Calculated properties

Calculations on Sr2MgAs2 [Cmc21] with r2SCAN+rVV10 shifted to the HSE06 gap yield a n_a(589 nm) of 3.23, a refractive index at 589 nm for light polarized along b of 3.25 and an index of refraction for c-polarized light (589 nm) of 3.37.